- Ga4Se3S in P3m1, neutral S interstitial, under -2.4% of biaxial strain in the (0001) plane, 32-atom cell: LDA computed widest band gap in the vicinity of the Fermi level 0.926 eV, computed gap between the highest occupied and lowest unoccupied levels 0.926 eV
- Li₂TaNbO₆ (lithium tantalum niobium oxide) in R3: PBEsol volume per atom 11 Å3/atom
- NaLiTaNbO6 in R3, neutral Li vacancy, 40-atom cell, from the pure elements: PBE (remark: doubtful: it includes the strain energy of another functional's geometry) energy of formation 5.4 eV
- ScAlN₂ (scandium aluminum nitride) in Cm, neutral scandium vacancy (site 2 of 3), 36-atom simulation cell: HSE06 (remark: doubtful: the moment doesn't fit the electron count, so bands are partly filled on this k-mesh) computed widest band gap in the vicinity of the Fermi level 1.297 eV, computed gap between the highest occupied and lowest unoccupied levels 0.000 eV, total magnetic moment per cell 0.750 Bohr magnetons, largest local magnetic moment (spin contribution) 0.481 Bohr magnetons
- TiVO₄ (titanium vanadium oxide) in Pmn2₁: PBEsol volume per atom 16 Å3/atom
- NaMgAs (sodium magnesium arsenide) in P4/nmm, neutral magnesium vacancy, 48-atom simulation cell, with respect to the elemental phases: r2SCAN energy of formation 3.4 eV
- Al₆InGeP₆As₂ in P1, intermediate pair: RPBE (remark: doubtful) total magnetic moment per cell 0.262 Bohr magnetons, largest local magnetic moment (spin contribution) 0.018 Bohr magnetons
- Sn₄SiGe₃O₁₆ in Immm: PBEsol volume per atom 11 Å3/atom
- dibasic lead sulfate (Pb₃SO₆) in P2₁/m, freestanding sheet, layer count 1: optB88-vdW ionization potential (IP) 6.1 eV
- Ga5As3Sb2 in Cm, (010) surface, 6.3 Å film: PBE computed bandgap energy 0.3 eV; vs measured: GaAs0.6Sb0.4 (alloy, F-43m): band gap 0.95 eV (298 K, E0 transition; flash-evaporated films and bulk samples, optical measurement)
- CdZnS₂ (cadmium zinc sulfide) in P3m1: PET-OMat-S (machine-learned potential) formation energy -0.7 eV per atom
- Hf₂S₃Se in Cm, freestanding sheet, layer count 1: PBE+D3(BJ) cleavage energy E_cl 0.4 J m⁻²
- PbSnO₂ (lead tin oxide) in P4mm, freestanding sheet, 3 monolayers: LDA cleavage energy E_cl 0.7 J m⁻²
- ilmenite-type KSbO₃, (112̄0) surface, t_film = 10.8 Å: PBEsol mean NN distance 2.100 Å, slab thickness d between the centres of the outermost atoms 10.73 Å, minimum nearest-neighbour distance 1.859 Å
- Ag₂BrI in R3m, (112̄0) surface, t_film = 4.5 Å: RPBE+D3 computed bandgap energy 2.3 eV
- intermetallic Co₃Al₄ in Cm: EAM (force field) Voigt–Reuss–Hill shear modulus 39.66 GPa, VRH Young's modulus 104.0 GPa, ν_H 0.311, longitudinal sound velocity v_l (polycrystalline) 5.510 km/s, v_t (polycrystal) 2.884 km/s, Θ_D (elastic) 396.9 K
- AlB2-type YB2 in P6/mmm, N substituting for B, under -1% of biaxial strain in the (0001) plane, 1 in 16: TPSS (remark: doubtful: it includes the strain energy of another functional's geometry) ΔE_sub 0.1 eV
- InGa₂SbAs₂ in P3m1, (112̄0) surface, t_film = 6.4 Å: PBE+D3 (remark: doubtful: it includes the strain energy of another functional's geometry) γ_surf 0.6 J m⁻²
- La₂CuO₄ (lanthanum copper oxide) in Fmmm: r2SCAN average DOS within approximately ±0.4 eV of the Fermi level 0.128 states/eV per atom
- Ir2Cu in I4/mcm, (101) surface, 3.5 Å film: PW91 electron work function 4.7 eV
- TaMoS₃Se in P3m1, chlorine substitutional on sulfur (site 1 of 3), 1 out of 12: LDA average DOS within approximately ±0.4 eV of the Fermi level 0.258 states/eV per atom
- TiCrC2 in R-3m, (11-20) surface, 8.8 Å film: PBE (remark: doubtful) average DOS within approximately ±0.2 eV of the Fermi level 0.457 states/eV per atom
- In3PAsSb in P3m1, (11-20) surface, 4.4 Å film: PBE+D3 computed bandgap energy 1.5 eV
- WMoTe4 in Pmma, neutral Te-on-Mo antisite, 24-atom cell: rev-vdW-DF2 (remark: doubtful) total magnetic moment per cell 0.223 Bohr magnetons, largest local magnetic moment (spin contribution) 0.129 Bohr magnetons